Calculated properties

Within PBEsol, a (010)-oriented monoclinic CaMg5Sn6 surface [C2/m] (14.3 Å thin film) is found to have a density of states within about 0.2 eV of the Fermi level of 0.453 states/eV per atom.
HfTi3CrN4 [Cm] was studied in PBEsol, where its volume equals 10.4 Å³/atom.
A Sn dopant on an Al site (Sn_Al) (2-fold site) in hexagonal BaMn2Al9 [P6/mmm] (Sn doping level: 5.56%) was studied in PBEsol, where its lattice constant a equals 8.133 Å, its lattice constant c equals 3.883 Å, its mean distance from the doped site to its 2 nearest neighbours equals 2.415 Å and its change in volume per atom equals 1.971 %.
Within PBEsol, hexagonal Sc6MnAs2 [P-62m] is found to have a density of states within about 0.4 eV of the Fermi level of 0.855 states/eV per atom.
Within LDA, Cs2RbKCd4Sb4 [C2/m] (remark: doubtful: it includes the strain energy of another functional's geometry) is found to have an energy of formation of -0.39 eV/atom.
rhombohedral CaLaAsSe [R3m] was studied in DSH, where its calculated widest gap near the Fermi level equals 1.518 eV and its calculated gap between filled and empty levels equals 1.518 eV.
Within r²SCAN+D4, a (110) slab of sellaite (MgF2) (9.8 Å thin film) is found to have a calculated band gap of 6.86 eV. Experiment gives bulk MgF2 (P42/mnm) an optical gap of 11.8 eV (single crystal, approximate one-photon absorption edge).
A Hf dopant on a Ca site (Hf_Ca) (site 1 of 3) in rhombohedral Ca5Y3S8 [R-3m] (1 out of 10) was studied in LDA (remark: doubtful: it includes the strain energy of another functional's geometry), where its substitution energy equals 2.24 eV.